Calculated properties

Zr2Ti2CN3 in R3m, (11-20) surface, 7.8 Å film
functional: DFT (r2SCAN)
density of states within about 0.2 eV of the Fermi energy: 0.395 states/eV per atom

orthorhombic NiPt6Mn2 in Fmmm, orthorhombic, (001) surface plane, 11.6 Å film
functional: DFT (r2SCAN)
remark: not the ground state
density of states within about 0.2 eV of the Fermi energy: 0.758 states/eV per atom
DOS spin polarization near E_F: -7.12 %
largest atomic spin magnetic moment: 4.276 Bohr magnetons